Simulation summary

crystalline W gate on a-Al$_{2}$O$_{3}$, with 7 interfacial O atoms per nm² / r²SCAN (remark: a learned potential made the glass) / work function of the separated electrode 5.324 eV / W$_{sep}$ (unrelaxed) 1.674 J/m2
crystalline Hf$_{3}$MoC$_{4}$ gate on a-Al$_{2}$O$_{3}$, with 4.5 interfacial O atoms per nm² / r²SCAN (remark: a learned potential made the glass) / work function of the separated electrode 4.816 eV
AgRu on amorphous ZrO2 / r²SCAN (remark: a learned potential made the glass) / work function of the separated electrode 4.095 eV / W$_{sep}$ (unrelaxed) 0.552 J/m2
crystalline IrMo gate on a-Al$_{2}$O$_{3}$, with 2 interfacial O atoms per nm² / r²SCAN (remark: a learned potential made the glass) / work function of the separated electrode 5.201 eV / W$_{sep}$ (unrelaxed) 2.240 J/m2
crystalline WN gate on a-ZrO$_{2}$, with 2 interfacial O atoms per nm² / r²SCAN (remark: a learned potential made the glass) / work function of the separated electrode 5.050 eV / W$_{sep}$ (unrelaxed) 3.532 J/m2
largely disordered Hf$_{3}$Ir gate on a-ZrO$_{2}$, with 2 interfacial O atoms per nm² / r²SCAN (remark: a learned potential made the glass) / work function of the separated electrode 3.893 eV / W$_{sep}$ (unrelaxed) 4.643 J/m2
crystalline Ti gate on a-HfO$_{2}$ / r²SCAN (remark: a learned potential made the glass) / work function of the separated electrode 3.967 eV / W$_{sep}$ (unrelaxed) 4.611 J/m2
largely disordered Lu3Cu on amorphous HfO2 with 4.5 O/nm² between them / r²SCAN (remark: a learned potential made the glass) / work function of the separated electrode 3.338 eV
crystalline Ti$_{3}$HfN$_{4}$ gate on a-HfO$_{2}$, with 2 interfacial O atoms per nm² / r²SCAN (remark: a learned potential made the glass) / work function of the separated electrode 4.368 eV / W$_{sep}$ (unrelaxed) 3.289 J/m2
MgMn gate on a-Al$_{2}$O$_{3}$ / r²SCAN (remark: a learned potential made the glass) / work function of the separated electrode 3.385 eV / W$_{sep}$ (unrelaxed) 1.405 J/m2
ReTi on amorphous HfO2 / r²SCAN (remark: a learned potential made the glass) / work function of the separated electrode 3.526 eV / W$_{sep}$ (unrelaxed) 3.734 J/m2
Zr3Mo on amorphous HfO2 / r²SCAN (remark: a learned potential made the glass) / work function of the separated electrode 3.432 eV / W$_{sep}$ (unrelaxed) 3.654 J/m2